DFT results

Ag2PbGeS4 (Fmm2) by GGA-PBEsol -> crystal density 5.571 g/cc, mean nearest-neighbour distance 2.376 Å
Ag2 Bi1 In2 (No. 156) by revPBE -> DOS within ~0.2 eV of EF 0.404 states/eV per atom
GeSSe, sheet, +2% biaxial strain in its plane by MACE-MPA-0 (machine-learned potential) (remark: without LO-TO splitting) -> highest optical phonon frequency at Γ 292 cm-1
N1 Ta4 (No. 221) by GGA-PBEsol -> bulk modulus K 257 GPa